Simulation summary

* In7N2P3As2 (space group P1), Si substituting for P (site 1 of 3), 1 in 6: N12 calculated occupied-unoccupied gap 0.000 eV
* trirutile-type MgBi2O6, substitutional Cr impurity at the Bi site (CrBi), 1 out of 8: DFT (LDA) calculated occupied-unoccupied gap 0.000 eV